Simulation summary

Within DFT-r2SCAN, an In atom (with a share of the trapped electrons; neighbours O at 2.14, 2.20, 2.33, 2.37 and 2.43 Å; nearest metal Zn at 2.90 Å; 1.94 Å from the defect) at an O vacancy (charge 0; the missing O was bonded to 2 In and 2 Zn; nearest metals Zn at 1.7 Å, In at 1.9 Å, In at 2.3 Å, Zn at 2.3 Å and Zn at 2.9 Å) in amorphous In-Zn mixed oxide with a molar In-to-Zn ratio of 1:5 (remark: not checked against measurements; a learned potential made the glass; it may ionize in a larger cell; with the core hole its sign may differ) is found to have an In 1s binding energy shift without final-state effects, relative to the In average in the defect-free film of 0.31 eV and a ΔE$_B$(In 1s, initial state) with respect to the same site in the defect-free cell of 0.43 eV.
An In atom (bonded to 5 O; 3.40 Å from the defect) at an O vacancy holding one H (charge +1; as H on metal; the missing O was bonded to 3 In and 1 Zn; nearest metals In at 2.1 Å, In at 2.2 Å, In at 2.5 Å, Zn at 2.7 Å and In at 3.6 Å) in amorphous In-Zn mixed oxide with a molar In-to-Zn ratio of 2:1 was studied in DFT-r2SCAN (remark: not checked against measurements; a learned potential made the glass; includes a lasting rearrangement of the glass; without the cell's charged background, about 0.2 eV higher per unit of positive charge; with the core hole its sign may differ), where its In 1s binding energy shift without final-state effects, relative to the In average in the defect-free film equals -0.27 eV and its ΔE$_B$(In 1s, initial state) with respect to the same site in the defect-free cell equals -0.06 eV.
An In atom (bonded to 5 O; 3.66 Å from the defect) at interstitial H (charge -1; as a hydroxyl; nearest metals In at 2.5 Å, In at 2.7 Å, In at 2.7 Å, In at 2.7 Å and In at 2.8 Å) in amorphous In-Ga mixed oxide with a molar In-to-Ga ratio of 2:1 was studied in DFT-r2SCAN (remark: not checked against measurements; a learned potential made the glass; metals trap two of the electrons, and in HSE06 such forms are almost never as stable as charge +1; includes a lasting rearrangement of the glass; without the cell's charged background, about 0.2 eV higher per unit of positive charge; with the core hole its sign may differ), where its In 1s binding energy shift without final-state effects, relative to the In average in the defect-free film equals 0.17 eV and its ΔE$_B$(In 1s, initial state) with respect to the same site in the defect-free cell equals -0.03 eV.
An In atom (bonded to 6 O; 2.67 Å from the defect) at interstitial H (charge -1; as a hydroxyl; nearest metals Ga at 2.5 Å, In at 2.7 Å, In at 2.9 Å, In at 2.9 Å and In at 3.0 Å) in amorphous multicomponent oxide with In, Ga and Zn cations in a mole ratio of 3:2:1 was studied in DFT-r2SCAN (remark: not checked against measurements; a learned potential made the glass; it may ionize in a larger cell; metals trap two of the electrons, and in HSE06 such forms are almost never as stable as charge +1; includes a lasting rearrangement of the glass; without the cell's charged background, about 0.2 eV higher per unit of positive charge; with the core hole its sign may differ), where its In 1s binding energy shift without final-state effects, relative to the In average in the defect-free film equals -0.17 eV and its ΔE$_B$(In 1s, initial state) with respect to the same site in the defect-free cell equals 0.12 eV.
Within DFT-r2SCAN, an In atom (bonded to 6 O; 3.76 Å from the defect) at interstitial H (charge +1; as a hydroxyl; nearest metals Ga at 2.5 Å, In at 2.7 Å, In at 2.7 Å, Ga at 2.8 Å and In at 3.1 Å) in amorphous In-Ga mixed oxide with a molar In-to-Ga ratio of 1:1 (remark: not checked against measurements; a learned potential made the glass; without the cell's charged background, about 0.2 eV higher per unit of positive charge; with the core hole its sign may differ) is found to have an In 1s binding energy shift without final-state effects, relative to the In average in the defect-free film of -0.05 eV and a ΔE$_B$(In 1s, initial state) with respect to the same site in the defect-free cell of -0.03 eV.
An In atom (bonded to 5 O; 3.73 Å from the defect) at an O vacancy (charge +2; the missing O was bonded to 4 In; nearest metals In at 2.0 Å, In at 2.3 Å, In at 2.5 Å, In at 2.6 Å and In at 3.1 Å) in amorphous In-Ga-Zn oxide (In:Ga:Zn = 4:1:1) was studied in DFT-r2SCAN (remark: not checked against measurements; a learned potential made the glass; includes a lasting rearrangement of the glass; without the cell's charged background, about 0.2 eV higher per unit of positive charge; with the core hole its sign may differ), where its In 1s binding energy shift without final-state effects, relative to the In average in the defect-free film equals 0.30 eV and its ΔE$_B$(In 1s, initial state) with respect to the same site in the defect-free cell equals 0.32 eV.
Within DFT-r2SCAN, an In atom (with a share of the trapped electrons; neighbours O at 2.11, 2.23, 2.27 and 2.30 Å; nearest metal In at 2.82 Å; 4.13 Å from the defect) at interstitial H (charge -1; as a hydroxyl; nearest metals Ga at 2.5 Å, Ga at 2.6 Å, In at 2.7 Å, In at 3.2 Å and Ga at 3.2 Å) in amorphous In-Ga oxide (In:Ga = 1:2) (remark: not checked against measurements; a learned potential made the glass; metals trap two of the electrons, and in HSE06 such forms are almost never as stable as charge +1; without the cell's charged background, about 0.2 eV higher per unit of positive charge; with the core hole its sign may differ) is found to have an In 1s binding energy shift without final-state effects, relative to the In average in the defect-free film of 0.25 eV and a ΔE$_B$(In 1s, initial state) with respect to the same site in the defect-free cell of 0.10 eV.
An In atom (bonded to 7 O; to 6 O without the defect; 3.57 Å from the defect) at an O vacancy with one H 2.3 Å away (charge -1; as H on metal; the missing O was bonded to 3 In; the metals nearest to the vacant site are In at 1.3 Å, In at 2.0 Å, In at 2.5 Å, In at 3.7 Å and In at 3.8 Å) in amorphous In-Ga oxide (In:Ga = 3:1) was studied in DFT-r2SCAN (remark: not checked against measurements; a learned potential made the glass; the structure isn't a minimum in HSE06; it may ionize in a larger cell; metals trap two of the electrons, and in HSE06 such forms are almost never as stable as charge +1; without the cell's charged background, about 0.2 eV higher per unit of positive charge; with the core hole its sign may differ), where its In 1s binding energy shift without final-state effects, relative to the In average in the defect-free film equals 0.40 eV and its ΔE$_B$(In 1s, initial state) with respect to the same site in the defect-free cell equals 0.12 eV.
Within DFT-r2SCAN, an In atom (bonded to 5 O; 2.44 Å from the defect) at interstitial H (charge +1; as a hydroxyl; nearest metals Zn at 2.4 Å, Ga at 2.4 Å, In at 2.4 Å, In at 2.5 Å and Zn at 2.6 Å) in amorphous In-Ga-Zn oxide (In:Ga:Zn = 5:1:3) (remark: not checked against measurements; a learned potential made the glass; without the cell's charged background, about 0.2 eV higher per unit of positive charge; with the core hole its sign may differ) is found to have an In 1s binding energy shift without final-state effects, relative to the In average in the defect-free film of 0.00 eV and a ΔE$_B$(In 1s, initial state) with respect to the same site in the defect-free cell of -0.05 eV.
An In atom (bonded to 5 O; 3.99 Å from the defect) at interstitial H (charge +1; as a hydroxyl; nearest metals Zn at 2.3 Å, Zn at 2.5 Å, Zn at 2.5 Å, Zn at 2.6 Å and Ga at 2.8 Å) in amorphous multicomponent oxide with In, Ga and Zn cations in a mole ratio of 2:1:3 was studied in DFT-r2SCAN (remark: not checked against measurements; a learned potential made the glass; without the cell's charged background, about 0.2 eV higher per unit of positive charge; with the core hole its sign may differ), where its In 1s binding energy shift without final-state effects, relative to the In average in the defect-free film equals 0.14 eV and its ΔE$_B$(In 1s, initial state) with respect to the same site in the defect-free cell equals 0.06 eV.
Within DFT-r2SCAN, an In atom (neighbours O at 2.06, 2.06 and 2.17 Å; H at 1.85 and 1.94 Å; nearest metal In at 3.25 Å; 1.75 Å from the defect) at an O vacancy holding two H (charge 0; as two H on metals; the missing O was bonded to 3 In; nearest metals In at 1.8 Å, In at 2.3 Å, In at 2.4 Å, In at 3.1 Å and In at 3.3 Å) in amorphous In-Zn oxide (In:Zn = 5:1) (remark: not checked against measurements; a learned potential made the glass; with the core hole its sign may differ) is found to have an In 1s binding energy shift without final-state effects, relative to the In average in the defect-free film of 0.38 eV and a ΔE$_B$(In 1s, initial state) with respect to the same site in the defect-free cell of 0.44 eV.
Within DFT-r2SCAN, an In atom (with a share of the trapped electrons; neighbours O at 2.11, 2.17, 2.20 and 2.20 Å; nearest metal Zn at 3.02 Å; 2.08 Å from the defect) at an O vacancy (charge 0; the missing O was bonded to 2 In and 2 Zn; nearest metals Zn at 1.7 Å, In at 2.1 Å, In at 2.1 Å, Zn at 2.7 Å and Zn at 3.3 Å) in amorphous In-Zn oxide (In:Zn = 1:2) (remark: not checked against measurements; a learned potential made the glass; it may ionize in a larger cell; with the core hole its sign may differ) is found to have an In 1s binding energy shift without final-state effects, relative to the In average in the defect-free film of 0.45 eV and a ΔE$_B$(In 1s, initial state) with respect to the same site in the defect-free cell of 0.20 eV.